compound; space group; theory; remark; result
Cs8I3Br5; R-3m; r2SCAN+rVV10 shifted to the HSE06 gap; -; "long-wavelength index of refraction 1.66; electronic contribution to the dielectric constant 2.74; index of refraction at 589 nm 1.68; optical birefringence (λ → ∞) 0.002; birefringence value (Δn) at λ = 589 nm 0.002; ν_d 32"
Na5TbW4O16; I41/a; hybrid DFT (HSE06); 4f levels left out; "theoretical minimum vertical gap between the valence and conduction bands 6.20 eV; theoretical electronic band gap E_g with SOC included 6.13 eV; theoretical direct band gap with SOC 6.13 eV"